crystal & system & functional & remark & initial-state Zn 1s binding-energy shift (relative to its element's mean in the defect-free film) [eV] & initial-state Zn 1s binding-energy shift (relative to the same atom without the defect) [eV] \\
\hline
amorphous InGaZnO4 cooled from the melt at 270 K/ps & Zn atom (bonded to 5 O; 3.46 Å from the defect) at an O vacancy (charge 0; the missing O was bonded to 2 Ga and 1 Zn; nearest metals Zn at 1.6 Å, Ga at 1.8 Å, Ga at 1.8 Å, Zn at 3.2 Å and In at 3.4 Å) & r²SCAN & not checked against measurements; a learned potential made the glass; with the core hole its sign may differ & 0.10 & 0.15 \\